Simulation summary

## chalcopyrite MgSiP2, +2% [110] uniaxial strain, lateral dimensions fixed
PBEsol results
remark: doubtful
static dielectric constant: 11.7